DFT results

[mBJ] RbAlHf2S4O2 [Cmmm]: hole mass (harmonic mean over directions) = 0.926 m_e
[PBE+D3(BJ)] In2SeS [P3m1], sheet, 1 layer: hole mass (harmonic mean over directions) = 3.991 m_e